First-principles data

| compound | symmetry | method | average of the 6 shortest interatomic distances from the As site [Å] |
|---|---|---|---|
| ordered Ba0.5Sr0.5AsO3 | Cm | r²SCAN | 2.178 |